Simulation summary

Compound, Symmetry, Case, Functional, Remark, Result
transition state for diffusion of Cl into the Mo/Si-terminated tetragonal MoSi2(110) surface, -, "1.9 chlorine atoms per square nanometre, between its most stable site on the surface and its most stable site 2.15 to 4.3 Å down", rev-vdW-DF2, the saddle leads to a state with a displaced host atom, Cl height above the topmost atoms of the clean surface -3.80 angstrom; shortest d(Cl–Si) 2.17 angstrom; shortest d(Cl–Mo) 2.29 angstrom; Bader charge on Cl -0.94 e
amorphous Ga-Zn oxide (Ga:Zn = 1:2), -, "O atom (bonded to 1 Ga and 2 Zn; 3.11 Å from the defect) at interstitial H (charge -1; as H on metal; nearest metals Zn at 1.7 Å, Zn at 1.8 Å, Zn at 1.9 Å, Zn at 2.6 Å and Zn at 3.3 Å)", LAK on r²SCAN geometries, such values missed their lab check; a learned potential made the glass; usually not the lowest form at this charge, oxygen-17 quadrupolar coupling C_Q -4.71 MHz
"Si(110) with a full monolayer of H, one bound to each top Si atom", -, "N atom (in N2, which has no bond to the surface; bonded to N; one of 2 alike) of reacted N2O (split into N2 (with no bond to the surface) and O (on Si)), adsorbate coverage of 0.80 per nm²", r²SCAN+rVV10, other products may be lower, nitrogen–nitrogen bond length 1.09 angstrom; height relative to the topmost heavy atom of the surface before adsorption 3.6 angstrom
"a single Al adatom at an A step (with a square microfacet), with Cu in every second site of its edge, of Al(111)", -, -, transition-state theory on PBEsol with r²SCAN+rVV10's prefactor, "the same calculation in r2SCAN+rVV10 missed its lab check on barriers; the added element's arrangement is assumed; only a scale, as the barrier is under 3 kT", terrace hopping rate per path at 100 °C 2.4e+11 s⁻¹; terrace hopping rate per path at 250 °C 5.1e+11 s⁻¹; terrace hopping rate per path at 400 °C 7.8e+11 s⁻¹
InN, -, "B(In) defect, +1 charge state, spin 1/2, B relaxed off-center", HSE06 (partly with r²SCAN force constants) + T-matrix, "not checked against measurements; the defect's scattering is probably a little low; a charged defect's resonance can depend on the cell's size; leaves out scattering by the defect's spin or reorientation; from a small supercell, whose images affect the defect strongly", "ν_res, lowest resonant scattering frequency of phonons, sharp or broad, from phase shifts 4.5 THz"
"OSiMe3- and OH-terminated amorphous SiO2 (2.1 and 2.1 per nm², respectively)", -, "surface O atom (bonded to H and Si, and to Hf of the adsorbate; donating an H bond to O; 3.8 Å below the adsorbate-free surface's top heavy atom) beside reacted Hf(OMe)4 (turned into C4H13HfO4 (with H from the slab, on O)), adsorbate coverage of 0.69 per nm²", PBEsol ΔSCF on r²SCAN+rVV10 geometries, "its lab check passed, but had no case like this; one small patch, and a learned potential made the glass; the surface is metastable, as it has a lower form; other products may be lower", "O 1s binding energy (referenced to the vacuum level of the adsorbate-free surface, calibrated to one measured line) 538.29 eV; XPS chemical shift of O 1s from the substrate component 0.74 eV"
F occupying the oxygen site in amorphous 5:1:6 In-Ga-Zn oxide, -, "on a threefold-coordinated O site with Zn (1.90, 1.93 Å) and In (2.09 Å) neighbors in the pristine host", DFT-r2SCAN, a learned potential made the glass; not checked against measurements; one site in one model; includes a lasting rearrangement of the glass, "Fermi level, counted upwards from the conduction band minimum, at which the ion takes two electrons and parts into a neutral O vacancy and a distant ion (charge +1) 1.00 eV"
elementary step SiClOCH(CH3)2* → CH3CH(CH3)O* + SiCl* over Si/Ti-terminated C54-TiSi2(131) with lattice axes ordered a < b < c, -, -, rev-vdW-DF2, not checked against measurements, ΔrE for separately adsorbed species 0.03 eV
m-HfO2, -, "V(O)–N(O) pair, 4-fold Hf-coordinated O site (mean distance 2.20 Å) and 3-fold Hf-coordinated O site (mean distance 2.08 Å), total magnetic moment 1 μB for q = +2 and 0 μB for q = +1, metastable configuration for q = +2", HISS, "one charge is never the lowest (negative U); the host also self-traps holes; such barriers missed their lab check, and real ones can be far lower", "hole capture barrier Eb (classical, CCD, initial charge state q = +1) 0.00 eV; Marcus barrier height for hole trapping at the defect with charge +1 0.00 eV"
amorphous In-Zn oxide (In:Zn = 1:5), -, "random atom, defect-free", LAK ΔSCF on r²SCAN geometries, not checked against measurements; a learned potential made the glass, "O 1s core-level shift (CLS) averaged over 48 sites and referenced to the mean O binding energy in the defect-free film -0.09 eV; Eb(O 1s, lowest of 48 sites) − Eb(O 1s, defect-free film mean) -0.68 eV; O 1s core-level shift (CLS) from the mean O 1s BE of the defect-free film, maximum across 48 sites 0.66 eV; 1σ scatter in ΔEB(O 1s) over 48 sites 0.30 eV; average O 1s binding energy of the 6 sites bonded to 2 In and 2 Zn minus the average for O in the defect-free film -0.19 eV; average O 1s binding energy of the 4 sites bonded to 1 In and 2 Zn minus the average for O in the defect-free film -0.40 eV"
rhombohedral BaTiO3, "R3m, no. 160", Mo(Ti) defect, DFT-HSE06, a further charge may be stable, most positive thermodynamically stable charge state 2 e
the reaction N2H4* → 2 NH2* on Mo(110) precovered with 5.3 Cl per nm², -, 1.12 nm² cell, harmonic transition-state theory on RPBE//rev-vdW-DF2, "the layer rearranges into a higher form than its reference, and a lower one may exist; any barrier to entering the layer is left out", log10 of the unblocked reaction probability per gas-surface encounter at 300 °C (no blocking by the layer) -2.3
monoclinic ZrO2, "P2_1/c, no. 14", "N(O)–Cl(O) pair, charge +3, spin 1/2, on the O site with 3 Zr at a mean 2.09 Å and the O site with 3 Zr at a mean 2.09 Å, about C1 symmetry, nucleus: N with 1 O at 1.37 Å and 2 Zr at 2.15 to 2.26 Å, part of the defect and with the most spin", DFT-HSE06, -, p-projected spin magnetization within the atom's PAW sphere 0.511 electrons
Ti migration along a Σ3 [1-10](111) symmetric tilt boundary of bcc-W, -, -, DFT-PBEsol, the same calculation in r2SCAN missed its lab check, energy change on segregation from the lowest-energy site in bulk W (negative if energetically favourable) 0.18 eV
"cleavage of Si-O in Si(CH2OH)(OH)2-OSiH3(aq) under acid hydrolysis by H3O⁺, cluster model of a low-k dielectric film or silane monolayer", -, "with 3 extra explicit water molecules and 1 M etchant, via an associative route", ωB97M-V/C-PCM//B3LYP-D4, "this method missed its lab check; in ωB97M-V/SMD it lies below a neighboring minimum, so is no barrier from that side; probably too high, as the hydronium must stay beside the bond", Gibbs free energy of the first transition state (Si-O bond formation and 2 H transfers) relative to the separated reactants at 25 °C 74.0 kJ/mol; Gibbs free energy of TS2 (Si–O bond cleavage with H transfer) relative to the separated reactants at 25 °C 73.8 kJ/mol
C migration along the hcp Ru (10-11)[1-210] symmetric tilt GB, -, -, DFT-PBEsol, the same calculation in r2SCAN missed its lab check, E(substitutional C) − E(most stable C state there) 1.53 eV; energy penalty for interstitial occupancy by C relative to its most stable state there 0.00 eV
gaseous PO2H, -, name: hydridodioxophosphorus, binary-encounter-Bethe (BEB) theory on G0W0 levels//ωB97X-D3(BJ), not checked against measurements, electron-impact ionisation rate coefficient for Maxwellian electrons at kT = 2 eV 4.1e-17 m³/s; electron-impact ionisation rate coefficient for Maxwellian electrons at kT = 3 eV 5.3e-16 m³/s; electron-impact ionisation rate coefficient for Maxwellian electrons at kT = 5 eV 4.9e-15 m³/s; electron-impact ionisation rate coefficient for Maxwellian electrons at kT = 10 eV 3.2e-14 m³/s
C-O bond scission in adsorbed CO to give C* + O* on Si/Ti-terminated Ti5Si3(0001), -, -, rev-vdW-DF2, this method missed its lab check; the program warned about an electronic state, activation energy from the adsorbed reactant 0.95 eV; transition-state energy relative to the gas-phase reactant -1.67 eV
amorphous In-Ga-O with In:Ga = 3:1, -, "O atom (of a hydroxyl; neighbours In at 2.19 Å (which has 5 O), In at 2.21 Å (6 O); H at 0.972 Å; 0.97 Å from the defect) at interstitial H (charge +1; as a hydroxyl; nearest metals In at 2.4 Å, In at 2.6 Å, Ga at 2.8 Å, In at 2.8 Å and In at 3.0 Å)", DFT-r2SCAN, "not checked against measurements; a learned potential made the glass; includes a lasting rearrangement of the glass; without the cell's charged background, about 0.2 eV higher per unit of positive charge; with the core hole its sign may differ", initial-state O 1s core-level binding energy shift relative to the O average in the defect-free film 0.63 eV; defect-induced initial-state shift in the O 1s binding energy of the same atom 1.18 eV
interstitial H near the interface of GeO2 on Ge(001), -, "0.3 Å into the amorphous GeO2 from interface 1, bonded to 1 O at charge +1, bonded to 1 Ge at charge -1", DFT-HSE06, "one site in one model; one charge is only metastable; includes a wider rearrangement of the stack; the H stays a proton, with its electrons on the stack's own atoms; not converged with the cell's size; this method missed its lab check", "trap energy ET − EV for the 0/-1 transition, with respect to the a-GeO2 valence band 3.46 eV; separation between the amorphous GeO2 conduction-band edge and the 0/-1 trap level, EC − Et 1.73 eV"
substitutional Ru on the Al site at the Al3Sc(111)/Ti(0001) coincidence interface, -, "solute coverage 1 atom per 0.87 nm², 1:4 coincidence cell, 0° rotation, Ti strained -1.6% and -1.6%", DFT-r2SCAN, "not checked against measurements; an idealized interface, with no sites tried inside the Ti; the conductor would break within itself first", "free-surface segregation energy (substitutional, bulk Al3Sc reference, solute on the Al3Sc fracture face, negative = binding) 0.39 eV"
α-Ga2O3, R-3c, "As on O's site, charge -1", HSE06 (partly with r²SCAN force constants) + T-matrix, not checked against measurements; the defect's scattering is probably a little low; a charged defect's resonance can depend on the cell's size, "ν_res, lowest resonant scattering frequency of phonons, sharp or broad, from phase shifts 1.8 THz"
the aqueous cleavage of the Si-O bond of SiH(GeH3)2-OH (a cluster model of SiGe) by HF, -, "3 further explicit waters, etchant at 1 mol/L, associative path", PBE0-D3(BJ)/SMD//B3LYP-D4, this method missed its lab check, "ΔG(separated reactants → reactant complex) at 25 °C 13.9 kJ/mol; Gibbs free energy of the first transition state (Si-F bond formation and 2 H transfers) relative to the separated reactants at 25 °C 57.1 kJ/mol; ΔG(INT) vs. separated reactants (adduct, 25 °C) 51.8 kJ/mol; free energy of the second transition state (Si–O bond breaking and 2 hydrogen transfers) with respect to the isolated reactants at 25 °C 56.5 kJ/mol; ΔG(separated reactants → product complex) at 25 °C 16.2 kJ/mol"
clean Ir(111), -, "C atom (bonded to 3 H and C; C-C 1.49 Å; one of 4 alike) of intact adsorbed Ir(acac)3, adsorbate coverage of 0.63 per nm²", PBEsol ΔSCF on r²SCAN+rVV10 geometries, "its lab check passed, but had no case like this", BE(C 1s) relative to the Fermi edge with single-line experimental calibration 284.75 eV